Computed values

With GGA-PBE, we obtain for Pt2B2N (I4/mmm) a computed band gap of 0.00 eV.